{"formula": "bare Ru(0001)", "case": "surface Ru atom (bonded to 2 H and 9 Ru; level with the adsorbate-free surface's top heavy atom) beside reacted SiH3(NEt2) (split into C4H10NSi (on Ru) and 3 × H (on Ru)), coverage 0.99 per nm²", "xc": "RPBE ΔSCF on r²SCAN+rVV10 geometries", "remark": "its lab check passed, but had no case like this; other products may be lower", "Ru 3d5/2 core-level binding energy (CLBE, Fermi-level reference, aligned to one measured peak) [eV]": 279.72, "ΔBE(Ru 3d5/2) vs. the substrate peak [eV]": -0.28}
{"formula": "bare RuAl(110)", "case": "surface Ru atom (bonded to 6 Al and 4 Ru, and to Si of the adsorbate; 0.1 Å above the adsorbate-free surface's top heavy atom; one of 2 alike) beside intact adsorbed SiH2, coverage 1.00 per nm²", "xc": "PBEsol ΔSCF on r²SCAN+rVV10 geometries", "remark": "its lab check passed, but had no case like this; its calibration, in a metal, may not carry over; at best metastable, as a reacted form is lower", "Ru 3d5/2 core-level binding energy (CLBE, Fermi-level reference, aligned to one measured peak) [eV]": 278.79}